r2SCAN+rVV10 predicts that B7O2N5F2 [P2_1] has a stabilization energy due to electron self-trapping of 0.41 eV and a self-trapped electron level depth of 2.27 eV.
r²SCAN predicts that MgTa2O6 [P42/mnm] has a stabilization energy due to electron self-trapping of 0.32 eV and a self-trapped electron level depth of 1.51 eV.
r²SCAN gives Ag2Au4Ga3Al3O12 [C2/m] (remark: no self-trapped carrier was found) a stabilization energy due to electron self-trapping of 0.00 eV.
r²SCAN gives ScNb3O6 [P6322] (remark: no self-trapped carrier was found) a stabilization energy due to electron self-trapping of 0.00 eV.